Simulation summary

YAg$_2$Si$_2$ in I4/mmm, tetragonal / BEEF-vdW / V/N 18.8 Å³ per atom
LuScCu2O2Te2 in P4mm / rSCAN (remark: doubtful: it includes the strain energy of another functional's geometry) / formation enthalpy -1.89 eV/atom
Mg$_6$CuGa$_2$ in P-62m, hexagonal / TPSS (remark: doubtful: it includes the strain energy of another functional's geometry) / formation enthalpy -0.11 eV/atom
HfS$_2$ in Pbca, orthorhombic / LDA (remark: doubtful: it includes the strain energy of another functional's geometry) / formation enthalpy -1.80 eV/atom